First-principles data

compound, system, functional, remark, lowest-formation-energy charge state with the Fermi level at the valence band edge of amorphous Si3N4 [e], stable charge state at the CBM of amorphous Si3N4 [e]
N vacancy near the interface of SiO2 on Si3N4 (model 2), "z = 6.3 Å into a-Si3N4 (z = 0 at interface 2), bonding neighbors: 3 Si", TASK, one site in one model; shallow levels aren't counted; its rebonding leaves an atom further out short of a bond; the defect moves or rebonds away from this site, 3, -3